Simulation summary

Ga3AlO6 (Cm), +2% uniaxial strain along [001] by PBEsol -> longest Ga bond length in the first coordination shell 2.075 Å, average Poisson strain -0.685 %
tetragonal Mn6RuPtN2 (#123), under biaxial strain of +1.5% in the (001) plane, other dimensions fixed by MACE-MPA-0 (machine-learned potential) -> strain energy per atom 5.011 meV/atom, average in-plane stress (σ_xx + σ_yy)/2 (tensile > 0) 4.571 GPa